DFT results

We ran PBEsol on TiSi3C4 (R3m) (remark: without LO-TO splitting) and found that its top zone-centre optical mode is 856 cm-1.
We ran r2SCAN on tetragonal mercury monoxide (HgO) (I4/m) (remark: without LO-TO splitting) and found that its top zone-centre optical mode is 572 cm-1.
We ran HISS on tetragonal intermetallic BaZnAg3 (I4mm) (remark: without LO-TO splitting) and found that its top zone-centre optical mode is 148 cm-1.
We ran r²SCAN+rVV10 on rhombohedral GeSSc2Te3 (R3m) (remark: without LO-TO splitting) and found that its top zone-centre optical mode is 288 cm-1.
We ran LDA on cubic indium aluminum oxide InAlO3 (Pm-3m) (remark: without LO-TO splitting) and found that its top zone-centre optical mode is 814 cm-1.
We ran PBEsol on tetragonal ordered ZnS0.5Se0.5 (I-42d) ((110)-plane biaxial strain: +1%, cell clamped out of plane) (remark: without LO-TO splitting) and found that its top zone-centre optical mode is 304 cm-1.
We ran PBEsol on monoclinic Be2S3TeZn2 (Cm) (remark: without LO-TO splitting) and found that its top zone-centre optical mode is 561 cm-1.
We ran PET-MAD-S 1.6 (machine-learned potential) on orthorhombic Al5P3Se3 (Pmm2) (remark: without LO-TO splitting) and found that its top zone-centre optical mode is 462 cm-1.